* 4H-carborundum (P63mc), substitutional nitrogen on the carbon site neighboring fluorine at an interstitial site (N_C–F_i), 4H host, defect of charge 0 at the C site having 4 Si atoms 1.89 Å away: DFT-r2SCAN (remark: such values missed their lab check) mean C 1s BE shift vs. defect-free bulk in the initial-state approximation (2 atoms 2.6 Å from the defect centre, lower-valued of 2 groups at this distance) -0.30 eV, carbon 1s initial-state chemical shift in binding energy, referenced to the perfect lattice and averaged over the 2 atoms in the higher-valued of 2 distinct sets lying 2.6 Å from the centre of the defect -0.10 eV, initial-state C 1s core-level shift ΔE_B with respect to the perfect crystal for the atom at 3.5 Å from the defect centre -0.11 eV, initial-state C 1s core-level shift ΔE_B with respect to the perfect crystal for the atom at 3.8 Å from the defect centre 0.10 eV